DFT results

Within RPBE-D3//r2SCAN+rVV10, adsorbed Cl$_2$ on 4H-SiC(0001):H with every surface Si site bearing one H (coverage 1.02 per nm², intact) (remark: not checked against measurements) is found to have an adsorption energy (negative if bound) of -0.18 eV. NbH3Cp2 adsorbed on Si-terminated NbSi2(10-12) was studied in RPBE//rev-vdW-DF2 (remark: the same calculation in rev-vdW-DF2 missed its lab check), where its adsorption energy (negative if bound) equals -0.16 eV and its formation energy (against Nb(s), CH4(g) and H2(g)) equals 12.07 eV. Mo(C$_6$H$_6$)$_2$ adsorbed at the a-Si$_3$N$_4$ surface with 4.3 nm⁻² NH$_2$ and 4.3 nm⁻² NH (coverage 0.86 per nm², intact) was studied in rev-vdW-DF2//r2SCAN+rVV10 (remark: not checked against measurements; one small patch, and a learned potential made the glass; the surface is metastable, as it has a lower form), where its adsorption energy (negative if bound) equals -0.70 eV. Within RPBE-D3//r2SCAN+rVV10, Sn(NMe2)4 adsorbed on hydroxylated hexagonal La2O3(0001), with 10.0 OH per nm² (coverage 0.83 per nm², intact) (remark: not checked against measurements; one of several forms of this termination; the surface is metastable, as it has a lower form; a bond of the surface opens) is found to have an adsorption energy (negative if bound) of -1.12 eV. Within rev-vdW-DF2, HF/Co(0001) (remark: this method missed its lab check) is found to have an adsorption energy (negative if bound) of -0.17 eV. Ru(chd)(CO)3 adsorbed on Ru(0001) precovered with 7.5 O per nm² (1.59 nm² cell, chd: 1,3-cyclohexadiene) was studied in r2SCAN+rVV10//rev-vdW-DF2 (remark: the same calculation in rev-vdW-DF2 missed its lab check on clean surfaces), where its adsorption energy (negative if bound) equals -3.08 eV and its change in adsorption energy from the clean surface (positive if weaker) equals 1.31 eV. Within ωB97M-V//r2SCAN+rVV10, HNEtMe adsorbed on bare monoclinic HfO2(-111) (coverage 0.76 per nm², intact) is found to have an adsorption energy (negative if bound) of -1.77 eV. Within RPBE//rev-vdW-DF2, Al(CH3CH(CH2)CH3)3 adsorbed on Al-terminated γ-TiAl(110) (remark: the same calculation in rev-vdW-DF2 missed its lab check; some starts fell apart, so it may be short-lived) is found to have an adsorption energy (negative if bound) of 0.53 eV and a formation energy (against Al(s), CH4(g) and H2(g)) of 10.18 eV. Within RPBE-D3//r2SCAN+rVV10, AlMe2(OiPr) adsorbed on bare bixbyite In2O3(111) (coverage 0.56 per nm², intact) (remark: not checked against measurements; counts from the monomer, though the vapour can be largely dimers; at best metastable, as a reacted form is lower in r2SCAN+rVV10) is found to have an adsorption energy (negative if bound) of -2.59 eV. Within HSE06-D3//r2SCAN+rVV10, MeCHO adsorbed on Si0.5Ge0.5(100)-(2×1), with one H on each dimer atom (coverage 0.82 per nm², intact) (remark: not checked against measurements; one random arrangement of the alloy; at best metastable, as a reacted form is lower in r2SCAN+rVV10) is found to have an adsorption energy (negative if bound) of -0.32 eV. Within rev-vdW-DF2, PCl3 adsorbed on bare Rh(111) (coverage 1.01 per nm², intact) (remark: the same calculation in r2SCAN+rVV10 missed its lab check; at best metastable, as a reacted form is lower in r2SCAN+rVV10) is found to have an adsorption energy (negative if bound) of -1.98 eV. EtSH adsorbed on hydroxylated α-Al2O3(0001), with 15.3 bridging OH per nm² (coverage 0.73 per nm², intact) was studied in RPA@PBEsol//r2SCAN+rVV10 (remark: not checked against measurements), where its adsorption energy (negative if bound) equals -0.35 eV. Within RPBE-D3//r2SCAN+rVV10, dicobalt hexacarbonyl tert-butylacetylene adsorbed on bare anatase TiO2(101) (coverage 0.52 per nm², intact) (remark: not checked against measurements) is found to have an adsorption energy (negative if bound) of -0.96 eV. Within vdW-DF2, adsorbed aniline on the bare (111) surface of iridium (coverage 0.98 per nm², intact) (remark: the same calculation in r2SCAN+rVV10 missed its lab check) is found to have an adsorption energy (negative if bound) of -0.41 eV. NEt3 adsorbed on Si(100)-(2×1), with one OH and one H on each dimer, and every OH on the same side of the row (coverage 0.85 per nm², intact) was studied in rev-vdW-DF2//r2SCAN+rVV10 (remark: not checked against measurements), where its adsorption energy (negative if bound) equals -0.87 eV. CHF$_3$ adsorbed on a bare TiN(100) slab (coverage 0.86 per nm², intact) was studied in vdW-DF2 (remark: the same calculation in r2SCAN+rVV10 missed its lab check; the program warned about an electronic state), where its adsorption energy (negative if bound) equals -0.30 eV. cyclo-C(CH$_2$CH$_3$)(SiCl$_3$)CHCHCHCH adsorbed on the Ni/Si-terminated NiSi(111) surface was studied in r2SCAN+rVV10//rev-vdW-DF2 (remark: the same calculation in rev-vdW-DF2 missed its lab check), where its adsorption energy (negative if bound) equals -2.09 eV and its formation energy (against CH4(g), SiH4(g), HCl(g) and H2(g)) equals 3.38 eV. Within rev-vdW-DF2, SiHCl$_3$/t-WSi$_2$(112) (Si-terminated) (remark: this method missed its lab check) is found to have an adsorption energy (negative if bound) of -0.40 eV and a formation energy (against HCl(g), SiH4(g) and H2(g)) of -2.82 eV. Within RPBE-D3//r2SCAN+rVV10, AlMe3 adsorbed on a free monolayer of MoS2 (coverage 0.72 per nm², intact) (remark: not checked against measurements; counts from the monomer, though the vapour can be largely dimers) is found to have an adsorption energy (negative if bound) of -0.59 eV. H2S adsorbed on fluorinated β-Ga2O3(010), with 2.9 terminal F and 8.7 bridging F per nm² (coverage 0.73 per nm², intact) was studied in HSE06-D3//r2SCAN+rVV10 (remark: not checked against measurements; the surface is metastable, as it has a lower form), where its adsorption energy (negative if bound) equals -1.25 eV. HBr* on I-precovered Mo(110), 6.2 I nm⁻² (1.12 nm² cell) was studied in RPBE//rev-vdW-DF2 (remark: the same calculation in rev-vdW-DF2 missed its lab check on clean surfaces), where its adsorption energy (negative if bound) equals 0.53 eV and its change in adsorption energy from the clean surface (positive if weaker) equals 0.49 eV. Within rev-vdW-DF2//r2SCAN+rVV10, AlMe2Cl adsorbed on zinc-blende ZnS(110), with one H2S for each top Zn, a third of them split into SH and H (coverage 0.82 per nm², intact) (remark: not checked against measurements; counts from the monomer, though the vapour can be largely dimers) is found to have an adsorption energy (negative if bound) of -1.19 eV. atomic Br adsorbed on Al-terminated Al3Ta(110) was studied in r2SCAN+rVV10//rev-vdW-DF2 (remark: the same calculation in rev-vdW-DF2 missed its lab check), where its adsorption energy (negative if bound) equals -3.46 eV and its formation energy (against HBr(g) and H2(g)) equals -1.77 eV. Within r2SCAN+rVV10, SiCl$_4$ adsorbate on a clean TiSi$_2$(001) substrate (C54 phase) (coverage 0.64 per nm², intact) (remark: not checked against measurements; the thin slab distorts; the surface is metastable, as it has a lower form; at best metastable, as a reacted form is lower in r2SCAN+rVV10) is found to have an adsorption energy (negative if bound) of -0.73 eV.